DFT results

cubic Cl4Cs3Na (#221) by DFT (LDA) (remark: doubtful: the cell and its end members may not have kept one structure) -> formation energy referenced to the Fm-3m phases of NaCl and CsCl 101.5 meV per atom